When CoNiB2 (Amm2) is calculated with PBEsol, the E_form is -0.38 eV per atom.

We ran PBE+D3(BJ) on gallium(II) sulfide (R3m) and found that its E_form is -0.72 eV per atom. When GaS (P63/mmc) is measured, the formation enthalpy is -46.4 kcal/mol, or -1.01 eV/atom (298 K, combustion calorimetry).

When HfVTe4 (P2/m) is calculated with PET-OMat-S (machine-learned potential) (remark: doubtful: it includes the strain energy of another functional's geometry), the E_form is -0.53 eV per atom.

We ran PBEsol on BaSrHf2O6 (P4/mmm) and found that its E_form is -3.39 eV per atom.

We ran PBE+D3(BJ) on Bi4S4BrCl3 (Pm) and found that its E_form is -0.77 eV per atom.

When TiTaSi4 (F222) is calculated with SevenNet-l3i5 (machine-learned potential), the E_form is -0.53 eV per atom.

When high-temperature tetragonal niobium oxyphosphate is calculated with SevenNet-l3i5+D3(BJ) (machine-learned potential), the E_form is -2.42 eV per atom.

We ran SCAN on CaMgCo4S8 (F-43m) and found that its E_form is -0.86 eV per atom.

When Ag2Cd (Immm) is calculated with vdW-DF-cx (remark: doubtful: it includes the strain energy of another functional's geometry), the E_form is -0.04 eV per atom.

When a 2D form of W2MoS5Se (Cm) (1 monolayer) is calculated with PBE (remark: doubtful: it includes the strain energy of another functional's geometry), the E_form is -0.84 eV per atom.

We ran vdW-DF-cx on a sheet of ZrTe5 (Cmcm) (1 layer) (remark: doubtful: it includes the strain energy of another functional's geometry) and found that its E_form is -0.39 eV per atom.

We ran PET-OMat-S (machine-learned potential) on Fe12SnPbBi2 (P-6m2) and found that its E_form is 0.26 eV per atom.

We ran LDA on RhCoPtAl3 (Immm) (remark: doubtful: it includes the strain energy of another functional's geometry) and found that its E_form is -0.90 eV per atom.

When Pt3CoSi4 (Cmc21) is calculated with r2SCAN (remark: doubtful: it includes the strain energy of another functional's geometry), the E_form is -0.64 eV per atom.

We ran PW91 on tin antimonide (P4/mmm) and found that its E_form is 0.04 eV per atom.

When Mg6CdHgZn4O12 (P1) is calculated with PBEsol, the E_form is -1.95 eV per atom.